| formula | symmetry | theory | result |
|---|---|---|---|
| trigonal Ta10Ga6C | P-31m | DFT (r2SCAN) | tantalum 5d density of states at the Fermi energy per eV per tantalum atom 0.78; gallium 4s density of states at the Fermi energy per eV per gallium atom 0.010; gallium 4p density of states at the Fermi energy per eV per gallium atom 0.11; carbon 2p density of states at the Fermi energy per eV per carbon atom 0.033 |
| Tm2CuB4O10 | P21/c | r²SCAN+U | opposite-spin valence band edge below the VBM 0.12 eV; energy separation between the spin-up and spin-down conduction band minima 3.39 eV |
| Ba2BiMnS5 | Cmc21 | r²SCAN+rVV10 | modulus of rigidity 20.8 GPa; E-modulus 54.1 GPa; Poisson's coefficient ν 0.30; theoretical density 4.88 g/cm3; bulk modulus 43.8 GPa; universal anisotropy index A^U 1.2 |
| hexagonal YNi2Cu3 | P6/mmm | DFT (r2SCAN) | imaginary part of the dielectric constant due to interband transitions at 3 eV 9.9; imaginary part of the dielectric constant due to interband transitions at 5 eV 5.6 |